Simulation summary

Compound	Space group	Theory	Result
C6H16Cl2CuN8O2S2	#14	r2SCAN+rVV10	O quadrupolar coupling constant C_Q (absolute value) 7.90 MHz; highest nuclear quadrupole resonance frequency of oxygen 2.15 MHz; EFG V_zz (S) 20.6 ×10²¹ V/m²; η of the EFG at S 0.27; S quadrupolar coupling constant C_Q (absolute value) 34.6 MHz; highest nuclear quadrupole resonance frequency of sulfur 17.5 MHz
HfZr2As2	#127	r²SCAN	Zr quadrupolar coupling constant C_Q (absolute value) 17.5 MHz; highest nuclear quadrupole resonance frequency of zirconium 4.93 MHz; EFG V_zz (As) 3.75 ×10²¹ V/m²; η of the EFG at As 0.41; As quadrupolar coupling constant C_Q (absolute value) 28.2 MHz; highest nuclear quadrupole resonance frequency of arsenic 14.5 MHz
Ba3YMnS6	#167	r2SCAN+rVV10	S quadrupolar coupling constant C_Q (absolute value) 9.49 MHz; highest nuclear quadrupole resonance frequency of sulfur 4.76 MHz
Ba2Au4Ge3As	P-4m2	r²SCAN	As quadrupolar coupling constant C_Q (absolute value) 77.7 MHz; highest nuclear quadrupole resonance frequency of arsenic 38.9 MHz
BaPr2MnS5	#140	r²SCAN	Mn quadrupolar coupling constant C_Q (absolute value) 28.7 MHz; highest nuclear quadrupole resonance frequency of manganese 8.61 MHz
RbPdRu2O8	#12	r²SCAN	Ru quadrupolar coupling constant C_Q (absolute value) 60.9 MHz; highest nuclear quadrupole resonance frequency of ruthenium 17.4 MHz
Ti4MnIr3	I4/mmm	r²SCAN	Mn quadrupolar coupling constant C_Q (absolute value) 8.55 MHz; highest nuclear quadrupole resonance frequency of manganese 2.57 MHz
HfZrPt	Pnma	r²SCAN	Zr quadrupolar coupling constant C_Q (absolute value) 22.8 MHz; highest nuclear quadrupole resonance frequency of zirconium 6.85 MHz